Computed values

Compound & Space group & Theory & Remark & Energy of mixing from Mg2HfTiN4 and Mg2HfTiP4 in the P-1 structure [meV/atom] \\
\hline
Mg$_2$HfTiP$_3$N & C2/m, #12 & DFT-r2SCAN & doubtful: the cell and its end members may not have kept one structure & 253.9 \\